formula, space group, theory, remark, mixing enthalpy with respect to R-3m YTlTe2 and R-3m YTlS2 [meV atom⁻¹]
monoclinic Y2Tl2TeS3, No. 8, LDA, doubtful: it includes the strain energy of another functional's geometry, 14.99